Simulation summary

| compound | symmetry | case | method | result |
|---|---|---|---|---|
| half-Heusler TiCoSb | F-43m, cubic | -1% biaxial strain parallel to (111) | DFT-PBEsol | static dielectric constant ε_0 30.1 |
| Ga1 O6 Sc3 | R-3, rhombohedral | - | DFT-PBE | volume 11.5 Å3/atom |
| K2BaMgP2O8 | P-3m1 | -1.5% biaxial strain in the (0001) plane | DFT-r2SCAN | unit cell dimension a 5.344 angstrom; c 7.266 angstrom; mass density 3.972 g cm⁻³; average distance from each atom to its closest neighbor 1.827 angstrom; shortest Mg nearest-neighbour distance 2.084 angstrom; maximum first-shell Mg–neighbour separation r_max 2.084 angstrom |
| Hf1 I12 W1 Zr2 | R-3m, rhombohedral | - | DFT-PBEsol | E_form -0.67 eV per atom |